Computed values

At the HSEsol level, Sn5S4Te [C2/m] shows a computed Eg of 0.00 eV.
According to HSE06 hybrid DFT, LaPdBi2 [P4/nmm] has an electronic density of states near the Fermi level (within about 0.2 eV) of 0.481 states/eV per atom, a shear modulus (VRH average) of 26.10 GPa, a modulus of elasticity (Hill average) of 68.65 GPa, an elastic modulus C11 of 106.5 GPa, an elastic modulus C12 of 50.39 GPa and an elastic modulus C13 of 39.02 GPa.